First-principles data

Ni4BGe (space group P4/mmm, no. 123), in the unit cell of Ni4BSi by r2SCAN meta-GGA => electronic density of states near the Fermi level (within about 0.2 eV) 0.304 states/eV per atom
Ta2Co2AlP (space group I-42d, no. 122) by r2SCAN meta-GGA (remark: doubtful) => conduction-band effective mass 1.14 mₑ
LiO2Br (space group P42/ncm, no. 138), (001) biaxial strain, ε = -1.2% by r2SCAN+D3(BJ) => strain energy 0.779 meV/atom, avg. in-plane stress (+ = tension) -0.640 GPa
Mn2Pd3Au3 (space group Pmmm, no. 47) by r2SCAN meta-GGA => bulk modulus 156 GPa